Simulation summary

A gain peak (mostly the antisymmetric deformation of CH3 bonded to O) in the infrared difference spectrum (after less before, reacting groups only, field normal to the surface, 20 cm-1 line width) of the step Hf-O-H* + Ti(OMe)4 → Hf-O-Ti(OMe)3* + MeOH (earlier: HfCl4 binds at O-H and loses Cl as HCl, then H2O replaces the grafted group's Cl with OH, releasing HCl (three times)) on hydroxylated (101) face of α-cristobalite SiO2 with 4.9 OH nm⁻² present as single silanols (1.6 nm² surface cell) was studied in r2SCAN+rVV10 (remark: such values missed their lab check in r2SCAN+rVV10; the product may have lower forms), where its harmonic frequency ω equals 1475 1/cm.